Q: What does r2SCAN meta-GGA give for TlSbS2 [Cm]?
A: The hole effective mass in the heaviest direction is 0.55 m₀, the energy separation to the next band at the valence band maximum is 1.75 eV, the minimum energy separation to the next conduction band for states near the CBM is 1.40 eV and the closest approach in energy of the top valence band to the next lower band around the VBM is 1.61 eV.

Task: estimate the r2SCAN+rVV10 result for GaGeTe [P$\bar{3}$m1].
Answer: hole effective mass in the heaviest direction 1.64 m₀, energy separation to the next band at the valence band maximum 0.48 eV, minimum energy separation to the next conduction band for states near the CBM 0.59 eV, closest approach in energy of the top valence band to the next lower band around the VBM 0.36 eV and heavier-carrier mean m* 0.39 m₀

Task: estimate the r2SCAN meta-GGA result for CrRuP$_{4}$ [P2/m].
Answer: hole effective mass in the heaviest direction 2.31 m₀, energy separation to the next band at the valence band maximum 0.35 eV, minimum energy separation to the next conduction band for states near the CBM 0.46 eV and closest approach in energy of the top valence band to the next lower band around the VBM 0.13 eV

Task: estimate the r2SCAN meta-GGA result for BaCdAs$_{2}$O$_{7}$ [P$\bar{1}$].
Answer: hole effective mass in the heaviest direction 22.82 m₀, energy separation to the next band at the valence band maximum 0.14 eV, minimum energy separation to the next conduction band for states near the CBM 2.14 eV, closest approach in energy of the top valence band to the next lower band around the VBM 0.00 eV, energy separation between the CBM and the opposite-spin conduction band edge 0.00 eV and magnitude of the exchange splitting of the valence band edge 0.00 eV

Q: What does r2SCAN+rVV10 give for Rb$_{3}$Sb$_{2}$Br$_{9}$ [P$\bar{3}$m1]?
A: The hole effective mass in the heaviest direction is 2.08 m₀, the energy separation to the next band at the valence band maximum is 1.52 eV, the minimum energy separation to the next conduction band for states near the CBM is 0.26 eV and the closest approach in energy of the top valence band to the next lower band around the VBM is 1.30 eV.

Task: estimate the r2SCAN meta-GGA result for scheelite-type HfSiO$_{4}$ [I4$_{1}$/a].
Answer: hole effective mass in the heaviest direction 9.17 m₀, energy separation to the next band at the valence band maximum 0.00 eV, minimum energy separation to the next conduction band for states near the CBM 0.00 eV and closest approach in energy of the top valence band to the next lower band around the VBM 0.00 eV

Q: What does r2SCAN+rVV10 give for CuTe$_{2}$I [P2$_{1}$/c]?
A: The hole effective mass in the heaviest direction is 2.13 m₀, the energy separation to the next band at the valence band maximum is 0.26 eV, the minimum energy separation to the next conduction band for states near the CBM is 0.00 eV, the closest approach in energy of the top valence band to the next lower band around the VBM is 0.00 eV and the heavier-carrier mean m* is 1.48 m₀.

Task: estimate the r2SCAN meta-GGA result for Zn$_{3}$WN$_{4}$ [Pmn2$_{1}$].
Answer: hole effective mass in the heaviest direction 1.76 m₀, energy separation to the next band at the valence band maximum 0.52 eV, minimum energy separation to the next conduction band for states near the CBM 0.00 eV, closest approach in energy of the top valence band to the next lower band around the VBM 0.42 eV, heavier-carrier mean m* 1.55 m₀ and mean effective mass ratio max(m$_{e}$*, m$_{h}$*)/min(m$_{e}$*, m$_{h}$*) 1.30

Q: What does r2SCAN+rVV10 give for AgTaO3 [Pm-3m]?
A: The hole effective mass in the heaviest direction is 1.921 m₀, the energy separation to the next band at the valence band maximum is 0.52 eV and the electron Fermi surface complexity factor is 0.9.

Q: What does r2SCAN meta-GGA give for Sr2BiTaO6 [P21]?
A: The hole effective mass in the heaviest direction is 18.76 m₀, the energy separation to the next band at the valence band maximum is 0.67 eV, the minimum energy separation to the next conduction band for states near the CBM is 0.00 eV, the closest approach in energy of the top valence band to the next lower band around the VBM is 0.25 eV, the energy separation between the CBM and the opposite-spin conduction band edge is 0.00 eV and the magnitude of the exchange splitting of the valence band edge is 0.00 eV.

Q: What does r2SCAN meta-GGA give for Ca$_{3}$MgSi$_{2}$ [P2$_{1}$/m]?
A: The hole effective mass in the heaviest direction is 1.02 m₀, the DOS effective mass m$_{d}$* for holes is 0.61 m₀, the energy separation to the next band at the valence band maximum is 0.31 eV, the closest approach in energy of the top valence band to the next lower band around the VBM is 0.12 eV, the electron–hole directional contrast is 44.2 and the heavier-carrier mean m* is 0.45 m₀.

Task: estimate the r2SCAN meta-GGA result for PbO [P4/nmm].
Answer: hole effective mass in the heaviest direction 3.603 m₀ and energy separation to the next band at the valence band maximum 1.76 eV

Task: estimate the r2SCAN meta-GGA result for Mg$_{2}$Ga$_{2}$O$_{5}$ [P2$_{1}$].
Answer: hole effective mass in the heaviest direction 16.58 m₀, energy separation to the next band at the valence band maximum 0.04 eV, minimum energy separation to the next conduction band for states near the CBM 2.86 eV, closest approach in energy of the top valence band to the next lower band around the VBM 0.00 eV, energy separation between the CBM and the opposite-spin conduction band edge 0.00 eV and magnitude of the exchange splitting of the valence band edge 0.00 eV

Task: estimate the r2SCAN meta-GGA result for CaMnZnP$_{2}$ [P3m1].
Answer: hole effective mass in the heaviest direction 1.00 m₀, energy separation to the next band at the valence band maximum 0.22 eV, minimum energy separation to the next conduction band for states near the CBM 0.19 eV and closest approach in energy of the top valence band to the next lower band around the VBM 0.15 eV

Q: What does r2SCAN+rVV10 give for TlCuI$_{2}$ [I$\bar{4}$m2]?
A: The hole effective mass in the heaviest direction is 2.00 m₀, the energy separation to the next band at the valence band maximum is 0.00 eV, the minimum energy separation to the next conduction band for states near the CBM is 0.56 eV and the closest approach in energy of the top valence band to the next lower band around the VBM is 0.00 eV.

Q: What does r2SCAN meta-GGA give for Sr$_{2}$CdSi$_{2}$O$_{7}$ [P$\bar{4}$2$_{1}$m]?
A: The hole effective mass in the heaviest direction is 8.12 m₀, the energy separation to the next band at the valence band maximum is 0.11 eV, the minimum energy separation to the next conduction band for states near the CBM is 1.94 eV, the closest approach in energy of the top valence band to the next lower band around the VBM is 0.00 eV, the energy separation between the CBM and the opposite-spin conduction band edge is 0.00 eV and the magnitude of the exchange splitting of the valence band edge is 0.00 eV.